{"formula": "PuRu", "sg": "Pm-3m, cubic", "case": "+2.4% [110] uniaxial strain", "xc": "PET-OMat-S (machine-learned potential)", "strain energy [meV/atom]": 1.851, "stress along the uniaxial loading direction (positive for tension) [GPa]": 1.313}
{"formula": "Zr8Zn4InGa3", "sg": "Immm, orthorhombic", "case": "-3% biaxial strain parallel to (010)", "xc": "PET-OMAD-S (machine-learned potential)", "strain energy [meV/atom]": 11.35, "average in-plane stress (tensile positive) [GPa]": -3.698}
{"formula": "In4GaSb2As3", "sg": "Cm, monoclinic", "case": "-1% biaxial strain parallel to (100)", "xc": "MACE-MPA-0 (machine-learned potential)", "strain energy [meV/atom]": 1.672, "average in-plane stress (tensile positive) [GPa]": -0.869}
{"formula": "Mg2In3", "sg": "R-3m, rhombohedral", "case": "(11-20) biaxial strain, ε∥ = -4.5%, ε⊥ = 0", "xc": "SevenNet-0 (machine-learned potential)", "strain energy [meV/atom]": 29.69, "average in-plane stress (tensile positive) [GPa]": -4.848}
{"formula": "PtSi2O4", "sg": "P21/c, monoclinic", "case": "[100] axis strained by -3%, remaining dimensions unchanged", "xc": "r2SCAN+rVV10", "strain energy [meV/atom]": 14.30, "stress along the uniaxial loading direction (positive for tension) [GPa]": -14.46}
{"formula": "Ga5P3As2", "sg": "C2, monoclinic", "case": "+3.38% [010]/[001] shear strain", "xc": "PET-OMat-S (machine-learned potential)", "strain energy [meV/atom]": 4.294, "τ [GPa]": 1.884}
{"formula": "NbAs", "sg": "I41md, tetragonal", "case": "+2.25% [100]/[001] shear strain", "xc": "mBEEF", "strain energy [meV/atom]": 1.869, "τ [GPa]": 1.811}
{"formula": "Zr6In2N", "sg": "P4/mmm, tetragonal", "case": "-1% [110] uniaxial strain", "xc": "PET-OMat-S (machine-learned potential)", "strain energy [meV/atom]": 0.749, "stress along the uniaxial loading direction (positive for tension) [GPa]": -1.240}
{"formula": "La3RuGa", "sg": "Fmmm, orthorhombic", "case": "+4.5% [001]/[100] shear strain", "xc": "PET-MAD-S 1.6 (machine-learned potential)", "strain energy [meV/atom]": 2.031, "τ [GPa]": 0.563}
{"formula": "CSi4", "sg": "Imm2, orthorhombic", "case": "+4.5% biaxial strain parallel to (001)", "xc": "r²SCAN", "remark": "doubtful", "strain energy [meV/atom]": 43.49}
{"formula": "CaMg5As4", "sg": "P-3m1, trigonal", "case": "+2% biaxial strain parallel to (0001)", "xc": "PET-MAD-S 1.6 (machine-learned potential)", "strain energy [meV/atom]": 7.116, "average in-plane stress (tensile positive) [GPa]": 2.470}
{"formula": "Hg4STe3", "sg": "P-43m, cubic", "case": "+1.5% biaxial strain parallel to (001)", "xc": "Stillinger-Weber (force field)", "strain energy [meV/atom]": 2.288, "average in-plane stress (tensile positive) [GPa]": 0.771}
{"formula": "Cd3Hg2ZnTe6", "sg": "P3m1, trigonal", "case": "+0.8% biaxial strain parallel to (0001)", "xc": "Stillinger-Weber (force field)", "strain energy [meV/atom]": 1.055, "average in-plane stress (tensile positive) [GPa]": 0.638}
{"formula": "Sr4In2Zn6Sn3Ge5", "sg": "Fmm2, orthorhombic", "case": "-1.5% biaxial strain parallel to (001)", "xc": "GGA-PBEsol", "strain energy [meV/atom]": 3.823, "average in-plane stress (tensile positive) [GPa]": -1.879}
{"formula": "CoPtPd2Si5", "sg": "P3m1, trigonal", "case": "+3% [0001] uniaxial strain", "xc": "HSEsol+SOC", "remark": "doubtful", "strain energy [meV/atom]": 4.709}
{"formula": "Ta3Cr2Mo4", "sg": "P-3m1, trigonal", "case": "+1.5% [1-100] uniaxial strain", "xc": "SevenNet-l3i5 (machine-learned potential)", "strain energy [meV/atom]": 1.099, "stress along the uniaxial loading direction (positive for tension) [GPa]": 1.520}